Calculations on Cs4CdZnPb2 (C2/m) with PBEsol+D3(BJ) (remark: doubtful: it includes the strain energy of another functional's geometry) yield an E_form of -0.09 eV atom⁻¹.